First-principles data

the gas-phase reaction AsMe2(SiMe3) → AsMe2 + SiMe3 by PBE0-D3(BJ) -> length of the As-Si bond to the dissociating ligand before dissociation 2.368 Å, summed Wiberg-Mayer bond order to the departing ligand 0.92, relaxed force constant of the breaking bond 160 N/m, Bader fragment charge of the leaving ligand before dissociation 0.48 e, bond snapping energy (electronic, unrelaxed fragments) 278 kJ/mol